Formula, Space group, System, Functional, Result
fcc Al Σ5(210)[001] STGB (Cd on a host site at the boundary), -, "coverage of 1 Cd per 0.18 nm² of grain boundary, loaded in tension perpendicular to the boundary at 0 K without Poisson contraction, 32-site bicrystal supercell with a smallest lateral dimension of 4.0 Å and boundaries separated by 15 Å, strain referenced to the pristine bicrystal's length", r2SCAN, distance between the Al-Al neighbours that the load stretches most (at 0% strain) 2.62 Å; largest void radius r_void to the nearest atomic center at ε = 0% 2.4 Å
purple gold (AuAl2), Fm-3m, "fluorite structure, uniaxial tension along [100], all other stress components relaxed", r2SCAN, separation of the neighboring aluminum atoms pulled apart most under tensile loading to 0% strain 3.003 Å; separation of the neighboring aluminum atoms pulled apart most under tensile loading to 1% strain 3.033 Å; separation of the neighboring aluminum atoms pulled apart most under tensile loading to 2.5% strain 3.078 Å; separation of the neighboring aluminum atoms pulled apart most under tensile loading to 5% strain 3.153 Å; separation of the neighboring aluminum atoms pulled apart most under tensile loading to 7.5% strain 3.228 Å; separation of the neighboring aluminum atoms pulled apart most under tensile loading to 10% strain 3.303 Å